Simulation summary

Formula & Case & Theory & Remark & Isotropic component of the ⁹¹Zr hyperfine tensor [MHz] \\
\hline
baddeleyite (zirconium(IV) oxide) & N–Mg complex (NO–MgZr), charge 0, spin 1/2, on the O site with 3 Zr at a mean 2.09 Å, about C1 symmetry, nucleus: Zr with 7 O at 2.06 to 2.28 Å, 3.02 Å from the atom with the most spin & HSE06 & the isotropic part is numerically unsure by about 3 MHz; the isotropic part lacks core polarization & -14.5 \\